Q: What does r2SCAN meta-GGA give for Zr₂Ir₂Ga (C2/c)?
A: The reflectance at a wavelength of 450 nm is 50 %, the reflectance at a wavelength of 550 nm is 50 %, the reflectance at a wavelength of 633 nm is 53 % and the reflectance at a wavelength of 650 nm is 54 %.

Q: What does r2SCAN meta-GGA give for Ti₄Ni₁₅Zn (P4/mmm)?
A: The net magnetic moment μ is 0.05 μ_B/atom.

Q: What does r2SCAN meta-GGA give for Tm₂OsB₆ (Pbam)?
A: The CIELAB lightness is 73, the a* is -1, the b* (CIELAB color) is 0.00 and the C* is 1.

Q: What does r2SCAN meta-GGA give for La₄FeSn (Immm)?
A: The computed E_gap is 0.00 eV.

Q: What does r2SCAN+U give for Na₂PbCuF₆ (P2₁/c)?
A: The average volume per atom is 14.0 Å³ per atom.

Q: What does r2SCAN meta-GGA give for Ti3Pd12Zn (P4/mmm)?
A: The (ρλ)_max (worst transport axis) is 33.0 ×10⁻¹⁶ Ω m².

Q: What does r2SCAN meta-GGA give for Ti₃N₂ (P-3m1)?
A: The unscreened plasma energy of the conduction electrons is 3.56 eV, the position of the lowest plasmon resonance is 14.30 eV, the localised surface plasmon Q factor (−ε1/ε2) for 633 nm light is 0.19, the solar energy absorption of an opaque layer is 39 %, the T_lum (film thickness 10 nm) is 22 % and the energy width ΔE of the hyperbolic window is 0.00 eV.

Q: What does r2SCAN+rVV10 give for CsCoScTe₃ (Cmcm)?
A: The energy above the ground-state hull is 27 meV atom⁻¹, the cohesive energy per atom is 3.93 eV/atom, the crystal density is 5.24 g/cm^3 and the E_form (SOC) is -1.005 eV/atom.

Q: What does r2SCAN meta-GGA give for V₅MoAl₂ (I4/mmm)?
A: The first-neighbor distance r(V–Mo) is 2.60 Å, the shortest V–V distance is 2.60 Å and the first-neighbor distance r(V–Al) is 2.70 Å.

Task: estimate the r2SCAN+U result for BiCuNpO₆ (Cc).
Answer: net magnetic moment μ 0.00 μ_B/atom

Task: estimate the r2SCAN+U shifted to the HSE06 gap result for AgFe2F8 (C2/m).
Answer: energy at which direct absorption first reaches 1 per micrometre 2.98 eV, computed onset–gap separation (E_onset − E_gap) 0.12 eV, energy at which direct absorption first reaches 10 per micrometre 3.51 eV, direct optical absorption coefficient α at λ = 589 nm 0.00 per μm and η_max of an ideal 0.5 μm thick solar cell (direct transitions only) 4.8 %

Task: estimate the r2SCAN meta-GGA result for WFe4Pd (F-43m).
Answer: average W Bader charge 0.52 e, average Fe Bader charge 0.02 e and average Pd Bader charge -0.60 e